Computed values

Crystal, Space group, Functional, Bulk modulus [GPa]
Mg₂Nb₂Ir₃, R3̄m, r2SCAN, 149
La₄PtSi₃, Pmm2, r2SCAN, 69
LaCe₅N₆, C2/m, r2SCAN, 122
NbVIr₂, P4/mmm, r2SCAN, 281
LaRhZnGe₂, I4̄m2, r2SCAN, 108
V₂CoPd, P4/mmm, r2SCAN, 172
CrRh₂O₆, P4₂/mnm, r2SCAN, 252
Remeika phase La₃Co₄Sn₁₃, -, r2SCAN, 85
SrTaSbO₆, P3̄1c, r2SCAN, 101
CaRu₂Ge₂B, P4/mmm, r2SCAN, 146
FeCl2·2H2O, C2/m, r²SCAN+U+rVV10, 30
CaScAuZn, P4mm, r2SCAN, 64
La₅SiTe₄, I4/m, r²SCAN+rVV10, 59
Mg₄RhAg, P4/mmm, r2SCAN, 67
Cu₂Ag₃, P4/nmm, r2SCAN, 118
ErMn₄Al₈, I4/mmm, r2SCAN, 97
TiV2Fe3, P4/mmm, r2SCAN, 116
LaMgSb₂, P4/nmm, r²SCAN+rVV10, 55
Sc2Hf2Ag, I4/mmm, r2SCAN, 83
Sn₃As₂Se₆, P3̄, r²SCAN+rVV10, 35
ZnGaAlTe₂Se₂, P1, r²SCAN+rVV10, 41
Fe2RhPt3, Cmmm, r2SCAN, 228
SmRh3Si2, P6/mmm, r2SCAN, 188
Fe₅Ni₆Ge, Immm, r2SCAN, 183